Simulation summary

stack of α-In2Se3 (fourfold side up), α-In2Se3 (fourfold side down) and α-In2Se3 (fourfold side down) (bottom to top) in AcBbA CaAbC BcCaB stacking, sites lettered from the bottom, anions in capitals / r2SCAN+rVV10 (remark: not checked against measurements; rough, as the gap is nearly or fully closed) / mean electrostatic potential at layer 2's atoms minus layer 1's (from the bottom) 151.6 mV / electron transfer upward from layer 1 to layer 2 -3.37 ×10¹² cm⁻² / mean electrostatic potential at layer 3's atoms minus layer 2's (from the bottom) -1019.0 mV / electron transfer upward from layer 2 to layer 3 -8.23 ×10¹² cm⁻²
5-layer stack of InSe in AbbA BccB CaaC AbbA CaaC stacking, sites lettered from the bottom, anions in capitals / rev-vdW-DF2 (remark: not checked against measurements) / mean electrostatic potential at layer 2's atoms minus layer 1's (from the bottom) 14.0 mV / mean electrostatic potential at layer 3's atoms minus layer 2's (from the bottom) -3.7 mV / mean electrostatic potential at layer 4's atoms minus layer 3's (from the bottom) -10.8 mV / mean electrostatic potential at layer 5's atoms minus layer 4's (from the bottom) -9.8 mV